Simulation summary

[HISS] ordered Hf0.5Zr0.5O2 (Pc), v_O-v_Zr associate, on the O site with 1 Hf + 2 Zr neighbours at a mean 2.11 Å, net spin 0 μB at charge -2 and 1 μB at charge -3 (remark: the host also self-traps holes; such values missed their lab check): photoluminescence linewidth at 0 K for recombination of a valence-band hole with the defect in charge state -3 = 0.55 eV